First-principles data

Calculations on Mg2CuSn (space group F-43m) with rev-vdW-DF2 yield an average DOS within approximately ±0.2 eV of the Fermi level of 0.428 states/eV per atom.
With r2SCAN meta-GGA, we obtain for L12 Ni<sub>3</sub>Cr an average DOS within approximately ±0.2 eV of the Fermi level of 1.076 states/eV per atom, a Fermi-surface average of v<sub>F</sub> of 2.136 10⁵ m/s, a spin polarisation in the vicinity of the Fermi level of 79.76 % and a highest spin moment of any atom of 2.667 μ_B.
Calculations on tetragonal ordered Ba₀.₅Ca₀.₅Sr₂InO (space group I4/mmm) (+3.38% shear strain between [001] and [100]) with HSE06 hybrid DFT yield an average DOS within approximately ±0.2 eV of the Fermi level of 0.523 states/eV per atom, a ΔE vs. the undeformed cell of 3.709 meV/atom and a stress in shear of 1.238 GPa.
Calculations on TiNiPtAl (space group F-43m) with HSE06 hybrid DFT yield an average DOS within approximately ±0.2 eV of the Fermi level of 0.562 states/eV per atom and a Fermi-surface average of v<sub>F</sub> of 4.086 10⁵ m/s.
Calculations on ZnIn2 (space group Cmmm) with r2SCAN meta-GGA yield an average DOS within approximately ±0.2 eV of the Fermi level of 0.392 states/eV per atom, a direction-averaged Drude plasma frequency of 10.47 eV and a ρ × λ (directional average) of 7.040 10⁻¹⁶ Ω m².
Calculations on MgAgAl4 (space group C2/m) with DFT-LDA yield an average DOS within approximately ±0.2 eV of the Fermi level of 0.368 states/eV per atom.
Calculations on cubic Rh<sub>6</sub>Zr<sub>2</sub>B (space group No. 225) with vdW-DF3-opt1 yield an average DOS within approximately ±0.2 eV of the Fermi level of 0.660 states/eV per atom.
With r2SCAN meta-GGA, we obtain for tetragonal AgSrSi<sub>3</sub> (space group No. 107) (lattice parameters set to SrAgGe<sub>3</sub> values) an average DOS within approximately ±0.2 eV of the Fermi level of 0.250 states/eV per atom, a direction-averaged Drude plasma frequency of 5.082 eV, an unscreened plasma energy in the basal plane of 6.022 eV, an unscreened plasma frequency along c of 2.222 eV, a ρ × λ (directional average) of 18.85 10⁻¹⁶ Ω m² and a product of resistivity and electron mean free path in the ab plane of 13.82 10⁻¹⁶ Ω m².
With LDA (VWN), we obtain for tetragonal Sc<sub>4</sub>Y (space group No. 139) an average DOS within approximately ±0.2 eV of the Fermi level of 1.774 states/eV per atom.
With r2SCAN meta-GGA, we obtain for TiTa2 (space group I4/mmm) (on the lattice of TiV2) an average DOS within approximately ±0.2 eV of the Fermi level of 1.460 states/eV per atom, a Fermi-surface average of v<sub>F</sub> of 4.329 10⁵ m/s, a direction-averaged Drude plasma frequency of 8.378 eV, an unscreened plasma energy in the basal plane of 8.819 eV, an unscreened plasma frequency along c of 7.418 eV and a ρ × λ (directional average) of 3.770 10⁻¹⁶ Ω m².
Calculations on cubic Fe<sub>2</sub>MnSi (space group No. 225) (uniaxial [001] strain of -0.75%) with DFT-LDA yield an average DOS within approximately ±0.2 eV of the Fermi level of 1.026 states/eV per atom, a Fermi-surface average of v<sub>F</sub> of 1.316 10⁵ m/s, a spin polarisation in the vicinity of the Fermi level of 95.24 % and a highest spin moment of any atom of 2.271 μ_B.
Calculations on CaCuO2 (space group P4/mmm) (+3% biaxial strain in the (100) plane) with HSE06 hybrid DFT yield an average DOS within approximately ±0.2 eV of the Fermi level of 0.141 states/eV per atom, a ΔE vs. the undeformed cell of 12.07 meV/atom and a mean in-plane normal stress in the tension-positive convention of 5.268 GPa.